Simulation summary

[B2GP-PLYP-D3(BJ)//ωB97X-D3(BJ)] the gas-phase dissociative ionization e⁻ + RuCpEt(CO) → RuEt(CO)⁺ (rearranged) + Cp + 2 e⁻ (remark: not checked against measurements; a ground state's spin is unsure): thermochemical threshold Eth(0 K) = 11.40 eV
[B2GP-PLYP-D3(BJ)//ωB97X-D3(BJ)] gas-phase dissociative ionization e⁻ + Nb(NtBu)(OH)3 → Nb(NtBu)(OH)2⁺ + OH + 2 e⁻ (remark: not checked against measurements): thermochemical threshold Eth(0 K) = 11.70 eV
[B2GP-PLYP-D3(BJ)//ωB97X-D3(BJ)] gas-phase ion-pair formation e⁻ + InCl3(OMe2) → InCl3⁻ + Me2O⁺ + e⁻ (remark: not checked against measurements): thermochemical threshold Eth(0 K) = 8.48 eV
[B2GP-PLYP-D3(BJ)//ωB97X-D3(BJ)] polar dissociation of an isolated SiBr2 molecule to SiBr⁺ and Br⁻ by electron impact (remark: not checked against measurements): thermochemical threshold Eth(0 K) = 7.65 eV